First-principles data

HSE gives CsBa2Ta3O10 (space group P4/mmm) a computed band gap of 3.4 eV.
r²SCAN gives Sc4N3S (space group R-3m) a heat of formation of -2.1 eV/atom.